Computed values

[harmonic transition-state theory on optB88-vdW//rev-vdW-DF2] F-transfer step from adsorbed SiH2F2 to the Rh(211) surface, SiH2F2* → SiH2F* + F* (remark: the same calculation in rev-vdW-DF2 missed its lab check on barriers; a bond is so stretched that an adsorbate may be little more than its pieces; it probably has a faster way to split; only an estimate, as no saddle converged; a reactant or product has no intact minimum): log₁₀(k_−1/s⁻¹), reverse step, per site with θ = 1 for each reacting adsorbate, T = 300 °C = 11.5
[harmonic transition-state theory on optB88-vdW//rev-vdW-DF2] the reaction Ru(tmm)(CO)3* + O* → Ru(CH2C(CH)CH2)(CO)3* + OH* on Ru(0001), tmm: trimethylenemethane (remark: the same calculation in rev-vdW-DF2 missed its lab check on barriers; a ligand is bound by another atom than usual): log₁₀(k_−1/s⁻¹), reverse step, per site with θ = 1 for each reacting adsorbate, T = 300 °C = -1.2
[harmonic transition-state theory on r2SCAN+rVV10//rev-vdW-DF2] the reaction Al(CH3)2ClI* + ScI2* → Al(CH3)ClI* + Sc(CH3)I2* on Al/Sc-terminated Al3Sc(111) (remark: the same calculation in rev-vdW-DF2 missed its lab check on barriers; close to its periodic image, so may depend on the cell's size; the barrier may be too low, as DFT didn't follow the whole path; only an estimate, as no saddle converged): log₁₀(k_−1/s⁻¹), reverse step, per site with θ = 1 for each reacting adsorbate, T = 300 °C = -2.1
[harmonic transition-state theory on rev-vdW-DF2] decomposition of adsorbed AlCp(N(CH3)2)2 to adsorbed AlCp(N(CH3)2) and adsorbed N(CH3)2 on the Al/Co-terminated (110) surface of CoAl (remark: this method missed its lab check on barriers): log₁₀(k_−1/s⁻¹), reverse step, per site with θ = 1 for each reacting adsorbate, T = 300 °C = 6.4, reactive sticking coefficient at 300 °C (log10) = 0.0
[harmonic transition-state theory on RPBE//rev-vdW-DF2] the reaction HCl* → Cl* + H* on Co/Si-terminated CoSi(100) precovered with 8.5 Cl per nm², 1.17 nm² cell (remark: the surface itself rearranges; the layer rearranges into a higher form than its reference, and a lower one may exist): log₁₀(k_−1/s⁻¹), reverse step, per site with θ = 1 for each reacting adsorbate, T = 300 °C = 10.4
[harmonic transition-state theory on RPBE//rev-vdW-DF2] surface reaction CH2CNCH2_ads → CH2N_ads + CH2C_ads at the Al-terminated (001) surface of θ-CuAl2 (remark: the barrier may be too low, as DFT didn't follow the whole path): log₁₀(k_−1/s⁻¹), reverse step, per site with θ = 1 for each reacting adsorbate, T = 300 °C = 3.9
[harmonic transition-state theory on RPBE//rev-vdW-DF2] the reaction Ta(NH)Cl4* → TaNCl4* + H* on N-terminated ε-TaN(10-11) (remark: the barrier may be far too high, as the path may not begin at the reactant's lowest pose): log₁₀(k_−1/s⁻¹), reverse step, per site with θ = 1 for each reacting adsorbate, T = 300 °C = -4.8
[harmonic transition-state theory on rev-vdW-DF2] Mo(NH2)Br2* rearrangement to Mo(HBr)(NH)Br* over Mo/N-terminated β-Mo2N(001) (remark: this method missed its lab check on barriers; the program warned about an electronic state; only an estimate, as no saddle converged): log10 of the reverse rate constant in s⁻¹ at 300 °C = 9.2
[harmonic transition-state theory on rev-vdW-DF2] NH3* + F* → NH2* + HF* on Si-terminated CoSi2(111) (remark: this method missed its lab check on barriers): log₁₀(k_−1/s⁻¹), reverse step, per site with θ = 1 for each reacting adsorbate, T = 300 °C = 9.2
[harmonic transition-state theory on rev-vdW-DF2] reaction of adsorbed Ta(CH3)3Cl2 with adsorbed Al to form adsorbed Ta(CH3)3Cl and adsorbed AlCl on the Al-terminated (110) facet of Al3Ta (remark: this method missed its lab check on barriers; the path may rise further; only an estimate, as no saddle converged): log₁₀(k_−1/s⁻¹), reverse step, per site with θ = 1 for each reacting adsorbate, T = 300 °C = -0.8
[harmonic transition-state theory on RPBE//rev-vdW-DF2] the reaction CH3CH2CH2CH3* → CH3CH2CH2CH2* + H* on Si-terminated tetragonal WSi2(112): log₁₀(k_−1/s⁻¹), reverse step, per site with θ = 1 for each reacting adsorbate, T = 300 °C = -6.0, reactive sticking coefficient at 300 °C (log10) = -18.4
[harmonic transition-state theory on optB88-vdW//rev-vdW-DF2] SiBrI2* → SiI2* + Br* on C49 TiSi2(021) (Si-terminated, a < c < b setting) (remark: the same calculation in rev-vdW-DF2 missed its lab check on barriers; an adsorbate has partly split; the barrier may be far too high, as the path may not begin at the reactant's lowest pose; an earlier saddle may be higher): log₁₀(k_−1/s⁻¹), reverse step, per site with θ = 1 for each reacting adsorbate, T = 300 °C = 3.7
[harmonic transition-state theory on r2SCAN+rVV10//rev-vdW-DF2] CH2OH* → CHOH* + H* on the Si-terminated tetragonal MoSi2(112) surface (remark: the same calculation in rev-vdW-DF2 missed its lab check on barriers; the surface itself rearranges; the barrier may be too low, as DFT didn't follow the whole path): log₁₀(k_−1/s⁻¹), reverse step, per site with θ = 1 for each reacting adsorbate, T = 300 °C = 2.2
[harmonic transition-state theory on RPBE//rev-vdW-DF2] the reaction cyclo[CH(SiCl2)CHCHCHCH]* → (Cp)* + SiCl2* on Sc/Si-terminated ScSi(010) (axes c < a < b) (remark: the saddle is mainly another motion than the bond's breaking; further bonds break past the saddle): log₁₀(k_−1/s⁻¹), reverse step, per site with θ = 1 for each reacting adsorbate, T = 300 °C = -2.0
[harmonic transition-state theory on r2SCAN+rVV10//rev-vdW-DF2] the reaction Ni(EtCp)2* → Ni(cyclo[C(CHCH3)CHCHCHCH])(EtCp)* + H* on Ni(111) (remark: the same calculation in rev-vdW-DF2 missed its lab check on barriers; its magnetic state may differ from rev-vdW-DF2's): log₁₀(k_−1/s⁻¹), reverse step, per site with θ = 1 for each reacting adsorbate, T = 300 °C = -6.5
[harmonic transition-state theory on RPBE//rev-vdW-DF2] N(CH3)2* + N2H4* → HN(CH3)2* + NH2NH* step on the (100) surface of HfN with mixed Hf/N termination (remark: the program warned about an electronic state; a lower minimum than the products' lies just after the saddle): log₁₀(k_−1/s⁻¹), reverse step, per site with θ = 1 for each reacting adsorbate, T = 300 °C = 11.9